DD-r2SCANH+SOC run on CsRbPdH4 (P-4n2) finished: calculated band gap = 6.0 eV
r²SCAN run on Hf3ZrS8 (P-3m1) finished: calculated band gap = 1.3 eV